Calculations on amorphous 82.4SiO$_2$·17.6La$_2$O$_3$ with a learned potential yield a volumetric mass density of 3.531 g cm⁻³, an atomic density of 66.66 atoms/nm³ and a cation coordination number (average) of 4.871. With r²SCAN+rVV10, we obtain for amorphous Sb33As18Se49 (remark: a learned potential made the glass) a volumetric mass density of 5.197 g cm⁻³, a Young's modulus of 21.4 GPa, a ⟨CN⟩ of 2.58, a mean bond distance of 2.619 Å and a ΔE$_f$ of -0.108 eV per atom.